Calculated properties

| Crystal | Space group | Functional | net magnetic moment μ [Bohr magnetons per atom] |
|---|---|---|---|
| La4N3 | No. 166 | r2SCAN+rVV10 | 0.1 |
| Rb2UAs2S6 | No. 12 | r2SCAN+rVV10 | 0.0 |
| Ca2MnPt3Ge4 | No. 115 | DFT (r2SCAN) | 0.3 |
| Sr4GeSb | No. 15 | DFT (r2SCAN) | 0.0 |
| MnCo6As4 | No. 187 | DFT (r2SCAN) | 0.7 |
| ZnIn2CrF6 | No. 139 | r2SCAN+U | 0.4 |
| BiRhIrO6 | No. 102 | DFT (r2SCAN) | 0.0 |
| YMnRu | No. 74 | DFT (r2SCAN) | 0.0 |